DFT results

Q: What does HSE12s give for zhangpeishanite (BaClF) ([001]–[110] shear strain: +1.2%)?
A: The theoretical VBM–CBM gap is 6.95 eV.

Task: estimate the optPBE-vdW result for CuLa2Zn in No. 160.
Answer: ΔE_f -0.20 eV/atom

Q: What does GGA-PBEsol give for silver aluminium diselenide in No. 115 (ε_biax = +2.4% in the (001) plane, all other strains zero)?
A: The strain energy is 9.157 meV/atom and the mean in-plane stress σ_∥ (positive = tensile) is 2.804 GPa.

Q: What does GGA-PBEsol give for Cu5In in No. 12 (ε_biax = +3% in the (001) plane, all other strains zero)?
A: The lowest optical-branch frequency at the BZ center (negative for an imaginary mode) is 69.07 cm-1.

Task: estimate the optB88-vdW result for PdPt2Sn in No. 123.
Answer: average volume per atom 16.7 Å^3/atom

As measured, unstrained SnSe2 (P-3m1) has a band gap of 1.0 eV.
Q: What does HSE12s give for 1T-stannic selenide ((0001) plane strained biaxially by -1.5%)?
A: The theoretical VBM–CBM gap is 1.22 eV.

Q: What does r2SCAN meta-GGA give for Na2O6SnTe in No. 146 (under uniaxial strain of +1% in the [0001] direction)?
A: The theoretical minimum vertical band gap is 3.457 eV.

Task: estimate the GGA-PBEsol result for CrGe4 in Im-3m.
Answer: net magnetic moment μ 0.31 μ_B/atom

Task: estimate the GGA-PBEsol result for famatinite Cu3S4Sb (ε_biax = +2.4% in the (100) plane, all other strains zero).
Answer: N(E) within ~0.2 eV of E_F 0.327 states/eV per atom, strain energy 11.32 meV/atom and mean in-plane stress σ_∥ (positive = tensile) 3.740 GPa

Task: estimate the BLYP result for GaPt2Zn2 in No. 164 (remark: doubtful: it relaxed to a cell whose proportions differ from the given one's by over 8%).
Answer: ΔE_f -0.50 eV/atom

Q: What does r2SCAN meta-GGA give for Co6MoTa in No. 123?
A: The N(E) within ~0.2 eV of E_F is 0.842 states/eV per atom.

Task: estimate the GGA-PBEsol result for As2Mn2Sr in No. 164 (using the SrMn2P2 cell parameters).
Answer: lowest optical-branch frequency at the BZ center (negative for an imaginary mode) 117.0 cm-1

Q: What does r2SCAN+D3(BJ)+SOC give for Hg2SeTe2Zn in No. 44 (-3.6% uniaxial deformation along [100], cell otherwise fixed)?
A: The strain energy is 9.793 meV/atom and the uniaxial stress (tension positive) is -2.949 GPa.

Task: estimate the PET-OMAD-S (machine-learned potential) result for WRh in P4/mmm.
Answer: average volume per atom 14.4 Å^3/atom

Q: What does PET-MAD-S 1.6 (machine-learned potential) give for In2NaRbSi2 in No. 99 (remark: without LO-TO splitting)?
A: The highest Γ-point phonon frequency is 260 cm-1.

Q: What does r2SCAN meta-GGA give for In2Ru in No. 70 (pressure: 3 GPa)?
A: The N(E) within ~0.2 eV of E_F is 0.113 states/eV per atom.